DFT results

rhombohedral GeP (germanium monophosphide) (space group R3m), two-dimensional crystal, 4-layer stack; r2SCAN meta-GGA (remark: doubtful); EA 4.57 eV
hexagonal Pt2SnBi (space group P-6m2), (11-20) face, thickness t = 4.2 Å; HSE12s (remark: doubtful); WF 4.20 eV
TiTaCo2 (space group P4/mmm), neutral Ta vacancy, 32-atom cell, from the pure elements; r2SCAN meta-GGA; formation enthalpy 3.00 eV
HfAu2Zn, (110) film, about 9 Å thick, with Mn for the outermost Hf; r2SCAN meta-GGA; net spin moment 0.60 μB per atom
tetragonal ordered BaIn2.5Al1.5 (space group P-4m2), V_In⁰ (site 3 of 4), 30-atom supercell, referenced to the pure elements; DFT-LDA (remark: doubtful: it includes the strain energy of another functional's geometry); formation enthalpy 1.45 eV
ScTiNi (space group P-62m), (10-10) surface, 3.6 Å film; r2SCAN meta-GGA (remark: doubtful: it includes the strain energy of another functional's geometry); specific surface energy 1.90 J/m2
monoclinic Fe6Ga2Al (space group C2/m), Al_Fe⁰ (next to 1 Al, 9 Fe and 4 Ga), supercell of 27 atoms; GGA-PBEsol; density of electronic states g(E) within roughly 0.4 eV on either side of the Fermi level 0.696 states/eV per atom; spin polarization near E_F -27.06 %; total spin moment m_s of the cell 36.06 μB; largest atomic spin magnetic moment 2.332 μB
rhombohedral Ga7Te10 (space group R32); GGA-PBEsol; calculated widest DOS gap near the Fermi level E_F 0.824 eV; calculated occupied-unoccupied gap 0.824 eV
W2N3 (space group P63/mmc); rVV10; density of electronic states g(E) within roughly 0.4 eV on either side of the Fermi level 0.405 states/eV per atom
tetragonal ordered GaP0.75As0.25 (space group I-42m), Ge_As, 1 in every 4 substituted; AK13; calculated widest DOS gap near the Fermi level E_F 2.051 eV; calculated occupied-unoccupied gap 0.000 eV; vs lab value: GaP0.75As0.25 (alloy, F-43m): band gap = 2.12 eV (300 K, indirect, single-crystal epitaxial film, optical measurement)
tetragonal Ti2Co (space group I4/mmm), (100) face, thickness t = 11.8 Å; HSE06 hybrid DFT (remark: doubtful); WF 3.56 eV
hexagonal Mo2Ru3Ni3 (space group P-6m2), Pt_Ru, 1 in every 9 substituted; MS0 (remark: doubtful: it includes the strain energy of another functional's geometry); substitutional energy -0.74 eV